MnP-type palladium monosilicide [Pnma, no. 62] | r2SCAN | nearest neighbours (Pd–Si) 2.44 Å
tetragonal YScRhPt [P4mm, no. 99] | r2SCAN | nearest neighbours (Sc–Rh) 2.80 Å | nearest neighbours (Sc–Pt) 2.83 Å | nearest neighbours (Y–Rh) 2.98 Å
monoclinic Ba5InSe6 [C2/m, no. 12] | r2SCAN+rVV10 | nearest neighbours (In–Se) 3.14 Å | nearest neighbours (Ba–Se) 3.25 Å
rhombohedral Cs4Ce3NdS8 [R-3m, no. 166] | r2SCAN+rVV10 | nearest neighbours (Nd–S) 2.87 Å | nearest neighbours (Ce–S) 2.88 Å | nearest neighbours (Cs–S) 3.50 Å
Ca2O(SO4) [C2/m] | r2SCAN | nearest neighbours (S–O) 1.47 Å | nearest neighbours (Ca–O) 2.14 Å
monoclinic Zr2Co2Ge2C [C2/m, no. 12] | r2SCAN | nearest neighbours (Co–C) 1.79 Å | nearest neighbours (Co–Ge) 2.29 Å | nearest neighbours (Zr–C) 2.43 Å
CoNb3Te8 [P-6m2] | r2SCAN+rVV10 | nearest neighbours (Co–Te) 2.57 Å | nearest neighbours (Nb–Te) 2.80 Å
rhombohedral Ta2V3W [R-3m, no. 166] | r2SCAN | nearest neighbours (V–V) 2.54 Å | nearest neighbours (V–W) 2.55 Å | nearest neighbours (Ta–W) 2.98 Å
monoclinic Ag6GaAl5 [C2/m, no. 12] | r2SCAN | nearest neighbours (Ag–Al) 2.76 Å | nearest neighbours (Ag–Ga) 2.81 Å
tetragonal LaMg2Sb2 [I4/mmm, no. 139] | r2SCAN+rVV10 | nearest neighbours (Mg–Sb) 2.87 Å | nearest neighbours (La–Sb) 3.49 Å
monoclinic TiPdAu6 [C2/m, no. 12] | r2SCAN | nearest neighbours (Au–Au) 2.83 Å | nearest neighbours (Ti–Au) 2.84 Å | nearest neighbours (Pd–Au) 2.87 Å
orthorhombic FrCoAmS3 [Cmcm, no. 63] | r2SCAN+rVV10 | nearest neighbours (Co–S) 2.27 Å | nearest neighbours (Am–S) 2.74 Å | nearest neighbours (Fr–S) 3.54 Å